First-principles data

| Crystal | Case | Functional | Remark | ε(0/-1) − E$_{VBM}$ (orthorhombic HfO$_{2}$) [eV] | ε(-1/-2) − E$_{VBM}$ (orthorhombic HfO$_{2}$) [eV] |
|---|---|---|---|---|---|
| O vacancy with 2 N in place of 2 O beside it near the interface of orthorhombic HfO2(100) on amorphous SiO2 | in o-HfO$_{2}$, 0.7 Å away from interface 1 | HISS | one site in one model; a metastable level in HSE06; the defect moves or rebonds away from this site; includes a wider rearrangement of the stack; the same calculation in HSE06 missed its lab check | 6.43 | 6.06 |